Computed values

We ran RPBE//rev-vdW-DF2 on the surface reaction NO(ads) → N(ads) + O(ads) on Al/Sc-terminated Al3Sc(111) and found that its activation barrier from the adsorbed reactant is 0.35 eV.
We ran transition-state theory on r2SCAN+rVV10 on the reaction O-H* + MoCl5 → O-MoCl4* + HCl at a full inhibitor layer of butylphosphonic acid (bound by BuPO3H2 + OH* → PC4H10O3* + H2O; 0.7 per nm²) on SiOCH, modeled as methylated amorphous SiO2 with 2.8 Si-CH3 and 1.4 OH per nm² (lateral cell area 1.45 nm², under 10 Pa of gas) (remark: not checked against measurements; one patch of a glass that a learned potential made; the slab may have a lower form; with estimated vibrations) and found that its log10 of the prefactor of the reaction from the adsorbed state in s⁻¹ (400 °C) is 13.0 and its log10 of the rate constant of the reaction from the adsorbed state in s⁻¹ (400 °C) is -9.5.
We ran r2SCAN-D4//ωB97X-D3(BJ) on the gas-phase dissociative ionization e⁻ + SiMe2(OMe) → SiMe2 + OCH3⁺ (rearranged) + 2 e⁻ (remark: not checked against measurements) and found that its thermochemical threshold energy at 0 K is 11.29 eV.
When gaseous In(EtCp)Me2 (name: (ethylcyclopentadienyl)dimethylindium) is calculated with ωB97M-V without VV10//ωB97X-D3(BJ), the dipole moment is 1.45 D.
We ran r2SCAN on the 180° domain wall on (010) in polar orthorhombic (Pca21) HfO2 (with the tetragonal pattern reversed and the polar layers in register, which is locally Pbca, strained across the polar axis by -3% along a and 0% along b) (remark: not checked against measurements) and found that its change in polarization across the wall (with oxygen crossing the cation plane) is 136.6 μC/cm².
When a Ga atom (bonded to 4 O at 1.82 to 1.94 Å) in amorphous mixed oxide of indium, gallium and zinc in the atomic proportions 2:1:1 (no defects, quench #1) is calculated with HSE06 on r2SCAN geometries (remark: such values missed their lab check; a learned potential made the glass; the sign means little, as η is near 1), the quadrupole coupling C_Q of ⁷¹Ga is -16.6 MHz.
We ran optB86b-vdW on monolayer MoSe2 capped with one layer of H-MoSTe (inner Te, central Mo, outer S) in the AbA CbC arrangement (stacking listed bottom to top, anions in uppercase, layers strained to a common in-plane lattice constant) (remark: not checked against measurements; sensitive to the choice of valence shells) and found that its energy relative to AbA BaB stacking is 37.37 meV per unit cell and its interlayer spacing between the facing atomic planes is 3.520 Å.
We ran transition-state theory on rev-vdW-DF2//r2SCAN+rVV10 on the reaction IMe → C5H7N2* + H* (by C-H scission, with the H going to the surface's N; IMe = 1,3-dimethylimidazol-2-ylidene) on clean TiN(100) surface (lateral cell area 1.16 nm², under 10 Pa of gas) (remark: this method missed its lab check on sticking probabilities; with estimated vibrations) and found that its log10 of the rate constant of the reaction from the adsorbed state in s⁻¹ (250 °C) is 3.5.